Calculated properties

## ZrTiO4 [I-4m2], -3% biaxial strain in the (001) plane
DFT (PBE) results
minimum optical phonon frequency ω$_{min}$ at the Γ point (imaginary modes negative): 37.77 cm^-1

## Ge$_3$N$_4$ [I$\bar{4}$3d, No. 220]
DFT (PBEsol) results
minimum optical phonon frequency ω$_{min}$ at the Γ point (imaginary modes negative): 143.5 cm^-1
average ε$_∞$: 5.821

## ZnZrO$_2$Se [P4/mmm, No. 123]
MACE-MPA-0 (machine-learned potential) results
minimum optical phonon frequency ω$_{min}$ at the Γ point (imaginary modes negative): -235.0 cm^-1

## LiAgCl$_2$ [R$\bar{3}$m, No. 166], [1$\bar{1}$00] axis strained by +1.6%, remaining dimensions unchanged
SevenNet-l3i5 (machine-learned potential) results
minimum optical phonon frequency ω$_{min}$ at the Γ point (imaginary modes negative): 59.35 cm^-1